Relaxed structures from a DFT study of these cases:
- an N vacancy with added 2 F near the interface of Si2N2O on Si(001)
- an N vacancy near the interface of Si2N2O on Si(001)

They can include metastable forms and reference structures, such as a clean host or a free molecule. Learned potentials proposed many of the starting structures, and made any amorphous part.

A periodic cell (F2H8N49O25Si161, net moment 1 μB), relaxed in HSE06:
245
Lattice="11.5491 0 0 0 11.5491 0 -0.0578 0.2343 28.0609" pbc="T T T"
O 7.326 7.494 0.104
N 11.361 0.208 0.172
N 3.548 3.26 0.362
Si 6.567 11.483 0.707
Si 9.536 3.921 0.763
Si 1.417 0.271 0.904
Si 5.858 7.62 0.862
Si 1.36 7.692 0.896
Si 9.741 0.089 1.007
Si 5.127 3.674 0.961
Si 10.481 7.789 1.009
Si 2.131 3.964 1.161
Si 1.906 9.745 2.025
Si 5.851 1.797 2.137
Si 9.631 5.869 2.115
Si 5.958 9.632 2.097
Si 5.583 5.704 2.202
Si 9.568 2.056 2.265
Si 9.772 9.662 2.263
Si 1.702 2.034 2.417
Si 1.933 5.935 2.372
Si 3.898 9.747 3.37
Si 3.831 1.909 3.494
Si 7.643 5.812 3.46
Si 7.662 1.989 3.606
Si 11.487 5.76 3.613
Si 7.789 9.61 3.564
Si 0.112 9.725 3.614
Si 3.829 5.924 3.704
Si 11.393 2.032 3.754
Si 3.841 3.876 4.874
Si 7.68 3.939 4.907
Si 7.686 7.706 4.916
Si -0.002 7.756 4.921
Si 3.867 7.899 4.912
Si 3.828 11.582 4.877
Si 7.709 11.572 4.907
Si 11.529 0.058 5.007
Si 11.489 3.937 5.062
Si 5.755 0.059 6.235
Si 1.935 0.071 6.295
Si 1.94 3.898 6.278
Si 5.748 3.938 6.253
Si 9.549 3.938 6.344
Si 1.933 7.793 6.275
Si 5.766 7.809 6.291
Si 9.612 7.755 6.291
Si 9.591 11.588 6.323
Si 1.925 1.997 7.647
Si 5.75 2 7.593
Si 1.948 5.838 7.609
Si 5.731 5.855 7.627
Si 5.75 9.734 7.646
Si 9.583 1.987 7.653
Si 9.592 5.854 7.682
Si 1.904 9.705 7.658
Si 9.581 9.681 7.681
Si -0.018 2.011 8.983
Si 3.845 2.031 8.991
Si 7.647 1.989 8.982
Si 0.016 5.821 8.97
Si 3.826 5.836 9.014
Si 7.647 5.865 9.006
Si -0.015 9.706 9.017
Si 3.832 9.73 9.023
Si 7.642 9.741 9.023
Si 7.645 3.907 10.332
Si 0.007 7.74 10.316
Si 3.822 7.774 10.337
Si 7.623 7.806 10.336
Si -0.01 0.112 10.355
Si 3.832 0.141 10.372
Si 7.649 0.115 10.4
Si -0.005 3.918 10.371
Si 3.807 3.92 10.405
Si 9.593 7.774 11.595
Si 9.614 0.11 11.701
Si 1.911 0.205 11.732
Si 5.751 3.906 11.734
Si 9.573 3.899 11.669
Si 1.913 7.781 11.698
Si 5.717 7.751 11.715
Si 5.72 0.147 11.781
Si 1.883 3.938 11.804
Si 9.476 5.864 12.929
Si 5.658 9.7 13.011
Si 9.667 9.676 12.955
Si 1.893 9.776 12.954
Si 9.651 2.014 13.091
Si 5.743 5.811 13.083
Si 1.88 5.905 13.124
Si 5.748 2.071 13.22
Si 1.879 2.049 13.262
Si 7.679 9.573 14.156
Si 11.345 6.011 14.25
Si 0.032 9.844 14.348
Si 7.667 5.77 14.443
Si 3.718 9.719 14.384
Si 7.768 1.987 14.485
Si 3.855 5.871 14.483
Si 11.452 2.149 14.625
Si 3.836 2.11 14.667
Si 7.695 11.405 15.537
Si 11.427 7.938 15.632
Si 3.648 7.805 15.749
Si 7.566 7.778 15.654
Si 0.176 4.317 15.753
Si 3.86 11.567 15.841
Si 7.949 3.901 15.911
Si 11.402 11.595 15.929
Si 3.925 4.128 16.118
Si 1.633 6.655 16.511
F 1.813 2.15 16.685
Si 5.87 10.745 16.812
Si 9.485 8.223 16.888
Si 5.621 8.258 16.926
Si 1.885 0.568 17.059
Si 5.99 3.678 17.183
Si 9.349 11.144 17.165
Si 9.914 4.442 17.26
O 9.214 1.021 18.024
N 9.068 9.6 18.043
N 1.657 6.065 18.157
N 5.979 2.211 18.313
H 10.157 3.388 18.282
Si 2.867 4.822 18.264
O 5.483 7.403 18.349
F 2.032 9.592 18.259
Si 9.752 6.576 18.434
N 6.253 4.715 18.62
Si 6.123 0.489 18.685
N 2.066 0.738 18.778
O 2.22 3.467 18.907
N 8.268 7.136 19.135
Si 5.492 6.09 19.295
Si 8.773 1.501 19.49
Si 6.502 3.305 19.537
Si 8.304 8.842 19.461
N 4.853 11.057 19.502
N 3.887 5.522 19.574
N 10.996 7.045 19.637
Si 1.069 6.54 19.699
Si 1.965 2.159 19.784
Si 1.639 9.415 19.789
Si 3.331 11.68 19.806
N 7.434 0.492 19.883
N 8.125 3.039 19.988
H 7.954 6.66 19.973
O 6.842 9.365 19.985
O 0.066 9.648 19.989
N 2.05 7.883 20.358
O 10.051 1.236 20.466
N 3.376 1.593 20.649
Si 10.826 8.393 20.707
Si 5.498 9.957 20.706
N 2.556 10.481 20.738
N 1.367 5.316 20.805
O 6.13 6.42 20.805
O 5.626 3.221 20.918
N 9.231 8.838 20.934
N 0.787 2.531 21.036
Si 3.082 5.425 21.069
N 4.706 8.584 21.441
Si 4.229 2.702 21.528
Si 7.421 0.345 21.581
Si 10.792 2.116 21.61
Si 8.35 3.275 21.688
O 9.96 3.517 21.815
N 3.108 3.895 21.795
Si 1.355 3.958 21.819
Si 3.06 8.085 21.787
N 5.912 11.168 21.935
Si 5.865 7.418 22.088
H 7.619 4.437 22.172
O 11.475 8.176 22.189
N 3.167 6.504 22.397
Si 2.362 10.678 22.4
N 8.595 10.978 22.382
N 7.938 1.776 22.511
Si 8.648 9.287 22.468
N 7.154 8.424 22.725
O 1.034 11.455 22.817
N 2.496 9.124 23.026
N 4.885 2.078 23.122
O 3.523 11.512 23.12
Si 5.071 0.241 23.228
N 10.679 1.427 23.218
H 5.807 2.504 23.267
Si 9.065 0.73 23.414
N 0.786 4.293 23.415
N 5.396 6.358 23.473
Si 11.053 8.06 23.749
H 6.849 8.609 23.68
Si 0.745 1.107 23.877
Si 3.78 5.955 23.931
O 7.936 6.051 23.893
N 9.705 9.139 23.907
N 2.092 2.2 23.956
N 10.488 6.492 23.973
Si 3.707 2.591 24.357
Si 11.262 5.077 24.378
N 3.461 4.312 24.459
Si 6.52 5.971 24.64
Si 2.121 9.274 24.683
H 6.613 11.115 24.735
Si 1.809 3.808 24.766
N 5.67 11.502 24.759
Si 9.18 5.934 24.867
N 0.801 8.136 24.887
H 1.605 10.594 24.882
N 8.506 11.586 24.949
N 9.855 4.349 25.044
O 6.554 4.483 25.279
N 3.201 6.821 25.321
Si 9.211 10.043 25.289
O 0.559 0.7 25.435
N 0.819 5.343 25.755
Si 1.521 6.898 25.834
O 6.43 7.141 25.77
O 3.328 9.318 25.818
N 4.128 1.984 25.921
Si 5.492 0.993 26.103
O 8.084 9.198 26.11
N 6.904 1.994 26.207
O 8.892 6.684 26.273
O 10.418 10.497 26.278
Si 8.294 1.008 26.434
N 9.826 1.75 26.356
N 1.662 3.146 26.386
Si 9.78 3.445 26.483
Si 10.999 0.473 26.557
Si 7.686 7.721 26.619
Si 3.516 7.926 26.641
Si 6.912 3.657 26.655
Si 2.969 2.354 27.174
Si 0.849 4.344 27.295
N 8.405 3.903 27.41
N 1.973 7.53 27.377
O 5.495 11.671 27.468
O 5.807 4.248 27.625
N 10.814 4.024 27.705
O 4.681 7.981 27.721
H 10.01 8.158 27.661
O 2.462 0.929 27.804
N 8.171 0.291 28.037

A periodic cell (F2H8N49O25Si161, charge -1), relaxed in HSE06:
245
Lattice="11.5491 0 0 0 11.5491 0 -0.0578 0.2343 28.0609" pbc="T T T"
O 7.35 7.495 0.098
N 11.325 0.229 0.17
N 3.509 3.328 0.378
Si 9.505 3.91 0.74
Si 6.547 11.501 0.683
Si 1.379 0.333 0.896
Si 5.105 3.696 0.945
Si 5.89 7.636 0.866
Si 1.361 7.767 0.916
Si 9.704 0.102 0.984
Si 10.477 7.805 1.011
Si 2.085 4.018 1.156
Si 1.892 9.808 2.038
Si 5.822 1.811 2.126
Si 9.626 5.867 2.095
Si 5.961 9.652 2.096
Si 5.588 5.715 2.193
Si 9.531 2.059 2.259
Si 9.756 9.679 2.254
Si 1.673 2.082 2.417
Si 1.924 5.981 2.369
Si 3.894 9.759 3.37
Si 3.807 1.913 3.487
Si 7.644 5.812 3.453
Si 7.632 1.989 3.603
Si 11.478 5.772 3.601
Si 7.784 9.618 3.567
Si 0.093 9.746 3.613
Si 11.363 2.04 3.748
Si 3.826 5.93 3.692
Si 3.831 3.879 4.865
Si 7.673 3.938 4.903
Si 7.68 7.704 4.91
Si 11.535 7.764 4.908
Si 3.86 7.901 4.906
Si 3.822 11.589 4.88
Si 7.697 11.576 4.912
Si 11.514 0.07 5.009
Si 11.478 3.945 5.051
Si 5.749 0.052 6.245
Si 5.739 3.934 6.245
Si 1.924 0.065 6.294
Si 1.929 3.892 6.271
Si 9.544 3.935 6.338
Si 9.607 7.748 6.284
Si 1.921 7.784 6.265
Si 5.76 7.801 6.285
Si 9.582 11.587 6.326
Si 1.919 1.99 7.647
Si 5.75 1.998 7.592
Si 1.936 5.828 7.606
Si 5.725 5.844 7.622
Si 5.75 9.716 7.65
Si 9.585 1.985 7.651
Si 9.589 5.846 7.679
Si 1.894 9.692 7.651
Si 9.579 9.668 7.672
Si 3.843 2.017 8.987
Si 7.652 1.985 8.977
Si 11.527 1.996 8.992
Si 0.009 5.803 8.978
Si 3.818 5.817 9.008
Si 7.644 5.844 8.998
Si 3.822 9.704 9.014
Si 7.652 9.705 9.023
Si 11.526 9.681 9.016
Si 7.653 3.895 10.339
Si 0.004 7.719 10.327
Si 3.818 7.749 10.334
Si 7.638 7.765 10.345
Si 3.829 0.115 10.354
Si 7.654 0.093 10.367
Si -0.008 3.899 10.388
Si 3.807 3.902 10.403
Si -0.021 11.633 10.355
Si 9.602 7.709 11.627
Si 5.733 0.109 11.74
Si 1.908 0.164 11.716
Si 5.754 3.885 11.727
Si 9.573 3.886 11.697
Si 1.914 7.739 11.705
Si 5.721 7.719 11.699
Si 9.594 11.623 11.695
Si 1.889 3.913 11.812
Si 9.628 9.635 12.944
Si 1.911 9.739 12.948
Si 9.556 5.822 13.02
Si 5.686 9.672 12.983
Si 9.606 1.976 13.091
Si 5.743 5.792 13.073
Si 1.877 2 13.245
Si 5.742 2.017 13.172
Si 1.916 5.87 13.156
Si 7.664 9.536 14.198
Si 0.009 9.791 14.279
Si 7.662 5.771 14.429
Si 11.457 5.967 14.388
Si 3.767 9.699 14.356
Si 7.719 1.948 14.489
Si 3.874 5.827 14.51
Si 3.857 2.029 14.622
Si 11.421 2.033 14.597
Si 7.658 11.375 15.572
Si 7.586 7.736 15.716
Si 3.804 7.815 15.728
Si 11.484 7.962 15.654
Si 11.505 4.135 15.81
Si 7.791 3.897 15.878
Si 3.887 11.499 15.854
Si 11.37 11.495 15.874
Si 3.804 4.009 16.048
F 1.825 1.972 16.478
Si 1.812 6.944 16.549
Si 9.534 8.227 16.892
Si 5.87 10.684 16.899
Si 1.845 0.422 17.002
Si 5.66 8.18 17.057
Si 5.872 3.663 17.208
Si 9.353 11.119 17.154
Si 9.705 4.421 17.275
Si 1.76 4.508 17.281
O 9.293 0.991 18.019
N 9.087 9.595 18.04
N 1.644 6.082 18.088
F 2.089 9.578 18.234
N 6.074 2.194 18.268
H 9.995 3.363 18.263
Si 9.764 6.583 18.44
O 5.336 7.268 18.431
O 1.468 3.481 18.57
N 6.289 4.687 18.616
Si 6.154 0.5 18.723
N 1.901 0.695 18.7
N 8.268 7.164 19.098
Si 5.499 5.977 19.417
Si 8.851 1.466 19.489
Si 1.732 2.236 19.522
Si 6.635 3.266 19.498
Si 8.302 8.859 19.462
N 11.021 7.026 19.634
N 4.851 11.213 19.602
Si 3.311 0.351 19.728
Si 1.112 6.515 19.671
Si 1.695 9.46 19.773
N 7.494 0.49 19.882
H 7.916 6.684 19.919
O 6.825 9.401 19.944
N 3.381 2.047 20.048
N 8.236 3.022 19.969
N 4.113 5.141 20.025
O 0.106 9.62 19.952
N 2.125 7.9 20.342
O 10.123 1.2 20.461
Si 4.13 3.429 20.694
Si 10.854 8.386 20.689
Si 5.517 10.024 20.749
N 2.547 10.636 20.665
N 1.332 5.332 20.848
O 6.267 6.478 20.829
O 5.723 3.137 20.855
N 9.25 8.822 20.922
N 0.812 2.501 21.024
Si 2.998 5.486 21.259
N 4.738 8.603 21.447
Si 7.489 0.348 21.592
Si 10.831 2.092 21.619
Si 8.416 3.269 21.68
O 10.023 3.511 21.811
Si 1.35 3.921 21.838
Si 3.092 8.134 21.817
N 3.069 3.899 21.91
N 6.02 11.15 21.995
H 7.672 4.436 22.13
Si 5.916 7.454 22.102
O -0.032 8.208 22.172
Si 2.436 10.786 22.334
N 8.705 10.988 22.345
N 8.033 1.775 22.495
N 3.075 6.595 22.533
Si 8.696 9.303 22.464
N 7.186 8.473 22.733
O 3.617 11.718 22.821
O 1.082 11.44 22.866
N 2.588 9.252 23.004
Si 5.152 0.329 23.248
N 10.744 1.429 23.231
Si 9.131 0.725 23.411
N 5.174 2.04 23.407
H 6.043 2.552 23.407
N 0.81 4.276 23.48
N 5.391 6.396 23.476
H 6.814 8.803 23.622
Si 11.099 8.081 23.736
Si 0.809 1.107 23.9
O 7.952 6.061 23.873
N 9.739 9.139 23.906
N 2.196 2.146 23.98
Si 3.784 5.983 24.001
N 10.535 6.507 23.957
Si 3.871 2.614 24.311
N 3.503 4.326 24.468
Si 11.32 5.115 24.457
Si 6.534 5.984 24.623
Si 1.898 3.695 24.701
Si 2.188 9.351 24.657
Si 9.21 5.951 24.836
N 0.873 8.211 24.847
N 5.446 11.364 24.842
N 8.528 11.582 24.913
N 9.877 4.369 25.044
H 1.753 10.683 24.957
H 5.224 10.428 25.151
O 6.562 4.496 25.263
Si 9.213 10.049 25.272
N 3.206 6.801 25.415
O 0.567 0.728 25.461
O 6.442 7.141 25.771
O 3.448 9.309 25.753
N 0.676 5.538 25.903
Si 1.511 6.99 25.883
N 4.126 2.08 25.98
Si 5.427 0.993 26.082
O 8.095 9.202 26.107
N 6.871 1.971 26.156
O 8.911 6.695 26.249
N 9.794 1.75 26.335
O 10.417 10.501 26.276
Si 8.261 0.991 26.377
N 1.639 3.249 26.36
Si 10.975 0.486 26.546
Si 9.766 3.443 26.467
Si 6.886 3.634 26.621
Si 7.705 7.723 26.606
Si 3.544 7.955 26.66
Si 2.946 2.436 27.161
Si 0.802 4.424 27.28
N 8.379 3.889 27.389
N 1.984 7.683 27.398
O 5.45 11.686 27.476
O 5.793 4.227 27.608
N 10.794 3.984 27.716
O 4.708 8.02 27.739
H 10.017 8.172 27.66
O 2.405 1.018 27.799
N 8.144 0.296 28.009

A periodic cell (F2H8N49O25Si161, charge -1), relaxed in HSE06:
245
Lattice="11.5491 0 0 0 11.5491 0 -0.0578 0.2343 28.0609" pbc="T T T"
O 7.365 7.507 0.096
N 11.325 0.229 0.161
N 3.509 3.335 0.379
Si 9.502 3.907 0.725
Si 6.548 11.499 0.672
Si 1.374 0.34 0.892
Si 5.106 3.699 0.94
Si 5.9 7.641 0.857
Si 1.364 7.774 0.907
Si 9.705 0.104 0.975
Si 10.477 7.812 1.011
Si 2.082 4.025 1.149
Si 1.887 9.816 2.04
Si 5.816 1.812 2.122
Si 9.623 5.868 2.087
Si 5.961 9.656 2.093
Si 5.59 5.721 2.187
Si 9.526 2.062 2.254
Si 9.755 9.687 2.255
Si 1.666 2.09 2.415
Si 1.92 5.988 2.367
Si 7.643 5.819 3.45
Si 3.891 9.768 3.37
Si 3.801 1.92 3.486
Si 7.626 1.995 3.6
Si 11.471 5.781 3.6
Si 7.78 9.628 3.568
Si 0.087 9.759 3.619
Si 11.355 2.051 3.748
Si 3.825 5.938 3.687
Si 3.816 0.05 4.885
Si 3.824 3.888 4.865
Si 7.664 3.945 4.902
Si 7.673 7.713 4.908
Si 11.524 7.775 4.91
Si 3.853 7.909 4.904
Si 7.689 11.586 4.915
Si 11.501 0.084 5.017
Si 11.466 3.955 5.055
Si 5.73 3.944 6.248
Si 1.914 0.079 6.297
Si 5.742 0.066 6.253
Si 9.566 0.055 6.339
Si 1.919 3.903 6.272
Si 9.53 3.947 6.345
Si 1.912 7.796 6.264
Si 5.752 7.814 6.286
Si 9.595 7.762 6.288
Si 5.741 2.014 7.606
Si 1.923 5.842 7.606
Si 5.712 5.858 7.624
Si 1.906 2.005 7.653
Si 9.56 2.003 7.672
Si 9.572 5.861 7.685
Si 1.881 9.704 7.653
Si 5.74 9.727 7.656
Si 9.562 9.68 7.682
Si 3.829 2.03 8.995
Si 7.629 2.009 9.016
Si 11.511 2.01 8.998
Si -0.006 5.819 8.978
Si 3.804 5.835 9.008
Si 7.627 5.864 9.008
Si 3.809 9.72 9.017
Si 7.635 9.72 9.04
Si 11.513 9.696 9.019
Si -0.014 7.734 10.33
Si 3.8 7.766 10.337
Si 3.813 0.128 10.363
Si 7.628 0.103 10.398
Si 11.508 0.097 10.361
Si 3.792 3.922 10.406
Si 7.629 3.935 10.375
Si 11.522 3.918 10.389
Si 7.614 7.779 10.363
Si 9.586 7.734 11.636
Si 1.889 0.174 11.72
Si 9.567 3.916 11.722
Si 5.689 7.749 11.722
Si 1.896 7.767 11.709
Si 9.58 11.637 11.713
Si 5.7 0.118 11.773
Si 1.871 3.918 11.808
Si 5.716 3.927 11.764
Si 9.537 5.859 13.048
Si 9.601 9.649 12.967
Si 5.639 9.683 13.034
Si 1.883 9.756 12.964
Si 9.594 1.995 13.103
Si 5.696 5.843 13.126
Si 1.894 5.88 13.135
Si 1.863 2.014 13.241
Si 5.727 2.042 13.184
Si 7.635 9.546 14.22
Si -0.014 9.784 14.3
Si 11.447 5.984 14.388
Si 3.705 9.694 14.41
Si 7.706 1.956 14.496
Si 7.635 5.792 14.457
Si 3.836 2.049 14.617
Si 11.418 2.047 14.597
Si 3.813 5.863 14.555
Si 7.635 11.389 15.588
Si 7.543 7.751 15.744
Si 11.511 7.957 15.695
Si 11.488 4.154 15.814
Si 3.607 7.825 15.845
Si 7.781 3.901 15.883
Si 3.866 11.536 15.857
Si 11.361 11.51 15.873
Si 3.793 4.012 16.065
F 1.792 2.021 16.479
Si 9.519 8.213 16.893
Si 5.842 10.701 16.913
Si 1.832 0.467 17.006
Si 5.578 8.17 17.062
Si 5.872 3.668 17.228
Si 9.345 11.132 17.151
Si 9.691 4.436 17.291
Si 1.739 4.499 17.33
Si 1.678 7.712 17.299
O 9.29 0.997 18.021
N 1.589 6.079 18.046
N 9.084 9.601 18.011
H 9.997 3.35 18.243
N 6.076 2.199 18.268
F 2.851 9.936 18.291
O 5.311 7.254 18.441
Si 9.764 6.586 18.472
O 1.454 3.484 18.595
N 6.299 4.689 18.619
N 1.851 0.709 18.697
Si 6.14 0.507 18.751
N 8.269 7.183 19.11
Si 5.48 5.958 19.425
Si 1.836 9.246 19.436
Si 8.851 1.466 19.497
Si 1.729 2.219 19.542
Si 6.64 3.265 19.506
Si 8.324 8.882 19.457
N 4.869 11.235 19.641
Si 3.267 0.261 19.713
Si 1.11 6.458 19.685
N 11.018 6.978 19.664
O 0.238 9.54 19.78
N 7.494 0.497 19.889
H 7.89 6.711 19.924
O 6.845 9.406 19.946
N 3.371 1.995 20.045
N 8.243 3.027 19.972
N 4.1 5.1 20.005
N 2.208 7.78 20.321
O 10.127 1.198 20.459
Si 10.936 8.428 20.623
N 2.526 10.503 20.591
Si 4.12 3.38 20.689
O 6.261 6.447 20.827
Si 5.525 10.021 20.756
O 5.722 3.117 20.853
N 1.329 5.287 20.862
N 9.33 8.894 20.87
N 0.816 2.48 21.039
Si 3 5.471 21.252
N 4.764 8.588 21.448
Si 7.489 0.344 21.602
Si 10.834 2.081 21.626
Si 8.423 3.267 21.687
O 10.03 3.502 21.819
Si 3.109 8.113 21.802
Si 1.366 3.891 21.855
N 3.081 3.877 21.911
N 6.039 11.124 22.014
H 7.677 4.435 22.132
Si 5.937 7.444 22.096
O 0.005 8.245 22.134
Si 2.407 10.729 22.239
N 8.717 10.991 22.339
Si 8.743 9.306 22.425
N 8.037 1.775 22.5
N 3.095 6.57 22.534
N 7.245 8.441 22.692
O 3.597 11.682 22.72
O 1.082 11.409 22.836
N 2.602 9.229 22.987
Si 5.108 0.297 23.222
N 10.754 1.414 23.233
Si 9.139 0.721 23.409
N 5.165 2.008 23.395
H 6.048 2.498 23.379
N 0.821 4.255 23.491
N 5.409 6.397 23.483
H 6.906 8.748 23.603
Si 11.132 8.084 23.697
Si 0.827 1.068 23.882
O 7.966 6.056 23.88
N 10.559 6.508 23.931
N 9.767 9.139 23.881
N 2.211 2.117 23.979
Si 3.796 5.97 24
Si 3.883 2.602 24.305
N 3.512 4.309 24.466
Si 11.338 5.118 24.454
Si 6.548 5.969 24.625
Si 2.212 9.35 24.63
Si 1.909 3.666 24.696
Si 9.235 5.962 24.825
N 0.891 8.213 24.83
N 5.387 11.349 24.829
H 1.79 10.685 24.939
N 8.53 11.57 24.906
N 9.892 4.376 25.038
H 5.175 10.413 25.145
O 6.563 4.476 25.252
Si 9.226 10.037 25.251
N 3.215 6.782 25.422
O 0.575 0.709 25.451
O 3.465 9.295 25.737
O 6.459 7.111 25.789
N 0.668 5.553 25.911
Si 1.517 6.996 25.876
N 4.133 2.082 25.983
Si 5.419 0.976 26.067
N 6.869 1.952 26.147
O 8.104 9.189 26.082
O 8.941 6.701 26.244
N 9.797 1.744 26.323
O 10.418 10.493 26.271
Si 8.264 0.98 26.365
N 1.641 3.25 26.358
Si 10.979 0.478 26.532
Si 9.772 3.44 26.453
Si 6.886 3.616 26.609
Si 7.723 7.716 26.601
Si 3.553 7.948 26.651
Si 2.95 2.441 27.159
Si 0.801 4.429 27.271
N 8.38 3.879 27.375
N 1.989 7.692 27.393
O 5.455 11.67 27.466
O 5.801 4.214 27.606
N 10.796 3.976 27.711
O 4.715 8.019 27.737
H 10.014 8.191 27.663
O 2.409 1.024 27.805
N 8.146 0.294 28.005
